DFT results

orthorhombic Mg2CdO3 (010) [Immm, #71], slab thickness = 6.7 Å / DFT (PBE) (remark: doubtful: it includes the strain energy of another functional's geometry) / surface energy σ: 0.56 J m-2